1. zero-bias MIM junction of FE ZrO2(001) (Pca2_1) with W(110) on both sides, film thickness 8 cation planes, BCC W electrodes strained to the film, sharp interfaces, single domain, cubic fluorite reference for P: RPBE on r²SCAN+rVV10 geometries (remark: the same calculation in HSE06 missed its lab check) n-type Schottky barrier with polarisation pointing away from the interface 1.45 eV, electron barrier height for polarization directed toward the interface 1.58 eV, p-type SBH (polarization away from the interface) 2.50 eV, p-type Schottky barrier with polarisation pointing towards the interface 2.38 eV